Calculated properties

formula; space group; case; functional; result; expt.
In4GeS4; #205; substitutional Bi impurity at the S site (Bi_S); the study of a defect (r²SCAN, against HSE06's band edges, with one trapped carrier's self-interaction removed); defect formation energy at mid-gap under the most favorable growth conditions 1.01 eV; -
MgHgSi2P4; #82; -; r²SCAN+rVV10; "elongation of the equilibrium crystal habit 1.01; flatness of the crystal's equilibrium form 1; percentage area of the main crystallographic form in the equilibrium habit 46 %; Wulff-shape surface energy Σγ_hkl A_hkl/ΣA_hkl 0.99 J m⁻²; formation energy of a 5 nm nanoparticle -0.159 eV atom⁻¹; equilibrium crystal shape (ECS) sphericity Ψ 0.95"; -
alpha-MnMoO4; #12; -; r²SCAN+U+rVV10; "minimum energy separation to the next conduction band for states near the CBM 0.01 eV; smallest principal value of the conduction-band effective mass tensor 2.83 mₑ; largest principal value of the conduction-band effective mass tensor 36.53 mₑ; energy of the lowest opposite-spin conduction state above the conduction band minimum 0.00 eV; energy of the next band above the CBM at the same k-point, relative to the CBM 0.13 eV; smallest energy separation to the next band among states near the valence band maximum 0.08 eV"; -
Cd4SeS3; #31; -; HSE; computed direct gap Eg^dir 2.04 eV; -
Eu3CdO; Pm-3m; (100) surface; r²SCAN; γ_surf 0.62 J m⁻²; -
cubic Sc2O3; #206; NM calculation; r²SCAN; E_f -3.86 eV atom⁻¹; Sc2O3 (Ia-3): formation enthalpy -1909.9 kJ/mol (298 K)
calcium zirconium titanium oxide CaZrTi2O7; #2; -; r²SCAN; "shear elastic modulus 92 GPa; E-modulus 235 GPa"; -
Be2Sn2AsP3; #5; substitutional Si impurity at the P site (Si_P); the study of a defect (r²SCAN, against HSE06's band edges); "defect formation energy at mid-gap under the most favorable growth conditions 1.78 eV; mid-gap defect formation energy minimised over sites and allowed chemical potentials 1.78 eV"; -
Hf-Co-Cu compound Hf3Co8Cu; #160; -; r²SCAN, from the Fermi surface; mean plasma frequency 2.82 eV; -
indium vanadium tungsten oxide In7V8WO28; #5; -; r²SCAN; average volume per atom 13.2 Å3/atom; -
zirconium tin oxide ZrSnO4; #65; -; HSE; computed energy band gap 3.89 eV; -
CaGa5; P6/mmm; -; LDA; average volume per atom 19.0 Å3/atom; -
Heusler Co2VGa; -; -; r²SCAN; "Fermi velocity (RMS average) 3.59 10⁵ m/s; ωp,a 2.81 eV; ħω_p,b 2.81 eV; c-axis plasma frequency 2.81 eV"; -
gallium aluminum antimonide GaAlSb2; #115; Fe interstitial (Fe_i); the study of a defect (r²SCAN+rVV10, against HSE06's band edges); "defect formation energy at mid-gap under the most favorable growth conditions 2.32 eV; interstitial formation energy at mid-gap (elemental reference) 2.23 eV"; -
Pb8Ti15GeO48; #8; -; B3LYP; E_f -2.42 eV atom⁻¹; -
Ti-Ag compound Ti3Ag2; #139; -; r²SCAN; net spin moment 0.09 μB/atom; -